DFT results

According to PBEsol, ordered W0.25Mo0.75P1.5Sb0.25As0.25 (Cm, monoclinic) has a speed of sound (longitudinal, polycrystalline) of 6.653 km s⁻¹, a polycrystalline transverse sound velocity of 3.967 km s⁻¹ and a Debye temperature (elastic) of 524.8 K.

At the r²SCAN+D3(BJ) level, a sheet of IrSnS4 (C2/m) (2 layers) shows a WF of 6.5 eV.

At the vdW-DF3-opt2 level, the (11-20) surface of Ba2Pd6AlSb (R-3m) (13.7 Å film) (remark: doubtful: the cells may differ in a second way, such as a distortion that only some of them made, so their differences needn't come from the stated change) shows a WF of 4.3 eV.

At the HISS level, In3Ga2As2Sb3 (I-4m2) shows a calculated band gap E_g of 0.5 eV.

According to r²SCAN+D3(BJ)-ATM, InAlTe3(010) surface (Cc, monoclinic) (12.9 Å film) has a calculated lowest direct band-gap energy E_dir of 1.468 eV.

At the r2SCAN level, La3Ni4Si2 (C2/m, monoclinic) shows a cell volume per atom of 20 Å3/atom.

At the vdW-DF3-opt1 level, Y3CuAg2Al3 (P-62m, hexagonal) shows a DOS within ~0.4 eV of E_F of 0.561 states/eV per atom.

At the PBEsol level, a gold atom occupying a palladium lattice site in SrMg4Pd2 (P42/mnm, tetragonal) (1 in 8) shows a ΔE_sub of -0.2 eV.

At the HISS level, the neutral phosphorus vacancy in CaP2O4H4 (C2/c, monoclinic) (44-atom cell) shows a calculated energy gap between occupied and unoccupied states of 3.570 eV, a total spin magnetic moment of the cell of 1 Bohr magnetons and a maximum atom-resolved spin moment of 0.131 Bohr magnetons.

At the HISS level, LaPtGa3(100) surface (I4mm, tetragonal) (4.3 Å film) shows a calculated band gap E_g of 0.0 eV.

At the HSE06 level, MgYCuP2(11-20) surface (P3m1, trigonal) (12.0 Å film) shows an electron affinity χ of 3.0 eV.

According to PBEsol, a slab model of the (10-10) surface of MgCd2S3 (about 10 Å thick ({211} on the underlying cubic axes), with Mn for the outermost Cd) has a ⟨d_NN⟩ of 2.425 angstrom, a thickness excluding van der Waals radii of 8.541 angstrom and a minimum distance d_min from a substitution site to any atom in the rest of the slab of 2.253 angstrom.